DD-RSH-CAM run on ScCuOSe [P4/nmm] finished: computed minimum direct band gap = 2.678 eV
hybrid DFT (HSE06) run on AgCuAl2Se4 [I-42m] finished: computed minimum direct band gap = 1.783 eV, hole eff. mass (directional harmonic avg.) = 0.425 m₀
hybrid DFT (HSE06) run on ZrRhSb [F-43m], +1% biaxial strain in the (110) plane finished: computed minimum direct band gap = 2.407 eV
WC run on SrPbF6 [Fm-3m] finished: computed minimum direct band gap = 3.914 eV